Computed values

crystal & symmetry & system & method & ΘD (elastic) [K] & measured \\
\hline
Ba3SiAlSn2 & Imm2 & - & GGA-PBEsol & 209.3 & - \\
Al6PAs5 & R3 & - & GGA-PBEsol & 392.4 & - \\
ScInPo2 & P-3m1 & - & GGA-PBEsol & 162.3 & - \\
CaNiN & P4/mmm & - & r2SCAN meta-GGA & 505.1 & - \\
MgNiGa & I4mm & - & r2SCAN meta-GGA & 391.8 & - \\
ordered Cs1.5K0.5PdH2 & Amm2 & with the lattice vectors of Cs3RbPd2H4 & GGA-PBEsol & 115.4 & - \\
ScGa2YN4 & Pmm2 & - & GGA-PBEsol & 405.4 & - \\
Pd2AgSn & P4/mmm & - & GGA-PBEsol & 250.5 & - \\
Cs3RbOBr2 & Immm & - & GGA-PBEsol & 114.5 & - \\
VPt3 & Pm-3m & - & vdW-DF-C09 & 357.9 & - \\
TiCoPtZn & F-43m & with the lattice vectors of TiCoNiZn & r2SCAN meta-GGA & 407.9 & - \\
Rh5RuAl6 & Cmmm & - & r2SCAN meta-GGA & 555.5 & - \\
IrCu2Al4 & Cmmm & - & HSE06 hybrid DFT & 486.2 & - \\
Rh6ZnPt & Cmmm & - & GGA-PBEsol & 442.6 & - \\
Al2In4SbPAs4 & Cm & - & MACE-MPA-0 (machine-learned potential) & 248.5 & - \\
MnIrCoSn & F-43m & - & r2SCAN meta-GGA & 334.3 & - \\
Hf3NiO & Cmcm & - & r2SCAN meta-GGA & 345.0 & - \\
TiCuGa2 & Cmcm & with the lattice vectors of ScCuGa2 & GGA-PBEsol & 318.0 & - \\
CoPtSi2 & Pmc2_1 & - & GGA-PBEsol & 454.6 & - \\
AlPTe2Se2 & P1 & - & r2SCAN meta-GGA & 175.3 & - \\
ZnCu2Ag & P4/mmm & - & HSE12s & 282.5 & - \\
ordered Cd0.5Hg0.5Te & P4/mmm & - & r2SCAN meta-GGA & 177.7 & - \\
CdO & Fm-3m & - & vdW-DF2 & 329.7 & Debye temperature 255 K (NaCl structure, diffraction, divalent-ion scattering factors, X-ray Debye-Waller factors) \\
HfTi2N3 & P2_1/m & - & r2SCAN meta-GGA & 697.4 & - \\